ωB97M-V//r²SCAN+rVV10 run on CF₂ on alpha-cristobalite SiO₂(101) bearing 4.9 surface F per nm², adsorbed without dissociation, 0.61/nm² (remark: not checked against measurements; at best metastable, as a reacted form is lower in r2SCAN+rVV10) finished: energy of adsorption, negative when adsorption is favorable = -0.23 eV
ωB97M-V//r²SCAN+rVV10 run on 2-butyne adsorbed on hydroxylated α-Al2O3(0001), with 15.3 bridging OH per nm², adsorbed without dissociation, 0.73/nm² (remark: not checked against measurements) finished: energy of adsorption, negative when adsorption is favorable = -0.57 eV
ωB97M-V//r²SCAN+rVV10 run on CF₂ on Si(111) terminated by one H atom per surface Si atom, adsorbed without dissociation, 0.87/nm² (remark: not checked against measurements; at best metastable, as a reacted form is lower in r2SCAN+rVV10) finished: energy of adsorption, negative when adsorption is favorable = -0.12 eV
rev-vdW-DF2 run on CH₃C(CH₃)NH adsorbed on the Mo(110) surface (remark: this method missed its lab check) finished: Ead (negative = bound) = -2.10 eV, formation energy relative to CH₄(g), NH₃(g) and H₂(g) = 1.03 eV
r²SCAN+rVV10//rev-vdW-DF2 run on RuCl₄ adsorbed on the Ru(0001) surface (remark: the same calculation in rev-vdW-DF2 missed its lab check; may be bound too weakly, as this method favours another spin) finished: Ead (negative = bound) = -6.74 eV, E_form (ref. Ru(s), HCl(g), H₂(g)) = -4.88 eV
r²SCAN+rVV10 run on O₂ adsorbed on bare hexagonal La₂O₃(0001), adsorbed without dissociation, 0.83/nm² (remark: not checked against measurements) finished: energy of adsorption, negative when adsorption is favorable = -0.17 eV
r²SCAN+rVV10 run on HCHO/β-Si₃N₄(0001) adsorption system with site densities of 6.0 per nm² for NH₂ and 6.0 per nm² for NH, adsorbed without dissociation, 0.67/nm² (remark: not checked against measurements; at best metastable, as a reacted form is lower in r2SCAN+rVV10) finished: energy of adsorption, negative when adsorption is favorable = -0.40 eV
rev-vdW-DF2 run on CH3OH adsorbed on Rh(111) precovered with 6.0 Cl per nm², 1.01 nm² cell (remark: this method missed its lab check on clean surfaces) finished: Ead (negative = bound) = -0.75 eV, adsorption energy difference from the bare surface (positive if weaker) = -0.10 eV
rev-vdW-DF2 run on O3 adsorbed on Ir(111) precovered with 9.7 O per nm², 1.03 nm² cell (remark: this method missed its lab check on clean surfaces; the layer rearranges into a higher form than its reference, and a lower one may exist; it may split as it lands; the search may have missed a lower arrangement of the layer) finished: Ead (negative = bound) = -1.59 eV
HSE06-D3//r²SCAN+rVV10 run on Cl₂ on Ge(100)-(2×1) with each dimer atom capped by a single Cl, adsorbed without dissociation, 0.78/nm² (remark: not checked against measurements; at best metastable, as a reacted form is lower in r2SCAN+rVV10) finished: energy of adsorption, negative when adsorption is favorable = -0.20 eV
RPBE//rev-vdW-DF2 run on SiBr₂I₂ adsorbed on the (101̄2) facet of TaSi₂ with Si as the terminating layer (remark: the same calculation in rev-vdW-DF2 missed its lab check) finished: Ead (negative = bound) = 0.41 eV, E_form using HBr, SiH₄, HI and H₂ gases as references = -2.05 eV
RPBE//rev-vdW-DF2 run on MoO2Cl adsorbed on Mo/N-terminated β-Mo2N(001) (remark: the same calculation in rev-vdW-DF2 missed its lab check) finished: Ead (negative = bound) = -3.86 eV, formation energy ΔEf with respect to solid molybdenum and gaseous HCl, H₂O and H₂ = -2.56 eV
vdW-DF2 run on H atom adsorbed on the clean Pt(111) surface, adsorbate surface density 0.94 × 10¹⁸ m⁻² (remark: the same calculation in r2SCAN+rVV10 missed its lab check) finished: energy of adsorption, negative when adsorption is favorable = -2.60 eV, binding energy relative to ½ H₂ (negative = more stable than ½ H₂) = -0.16 eV
rev-vdW-DF2 run on AlHI2 adsorbed on Al-terminated Al3Ta(110) (remark: this method missed its lab check) finished: Ead (negative = bound) = -2.53 eV, E_form (ref. Al(s), HI(g), H₂(g)) = -3.96 eV
ωB97M-V//r²SCAN+rVV10 run on adsorbed NO on the Si₀.₅Ge₀.₅(100)-2×1 surface with singly H-terminated dimers (one H per dimer atom), adsorbed without dissociation, 0.82/nm² (remark: not checked against measurements; one random arrangement of the alloy; at best metastable, as a reacted form is lower in r2SCAN+rVV10) finished: energy of adsorption, negative when adsorption is favorable = -0.13 eV
RPBE-D3//r²SCAN+rVV10 run on ZrCp(NMe2)3 adsorbed on bare MgO(100), coverage 0.71 per nm², intact (remark: not checked against measurements; a bond of the surface opens) finished: energy of adsorption, negative when adsorption is favorable = -1.63 eV